{"compound": "Ga6Ir4Y(001)", "space_group": "I-42m, #121", "system": "13.8 Å thick film", "method": "PBEsol", "electronic density of states near the Fermi level (within about 0.2 eV) [states/eV per atom]": 0.564}
{"compound": "Nb2LuLaO8", "space_group": "P2, #3", "system": "neutral Va(Nb) center (6-fold site), cell size N_atoms = 24", "method": "r2SCAN", "total spin moment per cell [Bohr magnetons]": 5, "maximum site-projected spin moment [Bohr magnetons]": 1.131}
{"compound": "Pb4SnSi", "space_group": "Cm, #8", "method": "SevenNet-l3i5 (machine-learned potential)", "remark": "doubtful: it relaxed to a cell whose proportions differ from the given one's by over 8%", "bulk modulus [GPa]": 32}
{"compound": "MnBa3N3", "space_group": "P6_3/m, #176", "method": "HSE06", "remark": "doubtful: it includes the strain energy of another functional's geometry", "formation enthalpy [eV per atom]": -0.48}